Simulation summary

With r²SCAN+rVV10, we obtain for CaGa2Sb2 (No. 166) a formation energy of -0.54 eV atom⁻¹.
Calculations on Rh6ZnIn5 (No. 65) with DFT (r2SCAN) yield an electron occupation of the 4d subshell per rhodium atom of 8.5, a centroid of the occupied Rh 4d PDOS (E_F = 0) of -2.55 eV, an electron occupation of the 3d subshell per zinc atom of 10, a centroid of the occupied Zn 3d PDOS (E_F = 0) of -7.32 eV, an electron occupation of the 5s subshell per indium atom of 1.0 and a centroid of the occupied In 5s PDOS (E_F = 0) of -7.03 eV.